Calculated properties

AlCuGeTe₄ (I4̄) was studied in r2SCAN meta-GGA, where its powder d equals 226 pm/V, its largest d with pump and harmonic polarised alike equals 309 pm/V and its Miller ratio equals 0.173 pm/V.
Within r2SCAN+U and HSE06, NiV3O8 (C2) (remark: signs depend on the cell's orientation) is found to have a piezoelectric stress coefficient (e14) of 0.10 C/m², a piezoelectric stress coefficient (e16) of -0.01 C/m², a piezoelectric stress coefficient (e21) of -0.10 C/m², a piezoelectric stress coefficient (e22) of 0.13 C/m², a piezoelectric stress coefficient (e23) of 0.02 C/m² and a piezoelectric stress coefficient (e25) of 0.11 C/m².
Ga₂S₃ (digallium trisulfide) (I4₁md) was studied in r2SCAN+rVV10, where its rms displacement along one axis at 0 K (Ga) equals 0.045 Å and its rms displacement along one axis at 0 K (S) equals 0.056 Å.
Within r2SCAN meta-GGA, TiRhSn intermetallic (Cm) (calculated at 600 K) is found to have a frequency below which heat is carried in 100 nm grains (50%) of 68 cm-1 and a frequency below which heat is carried in 100 nm grains (90%) of 156 cm-1.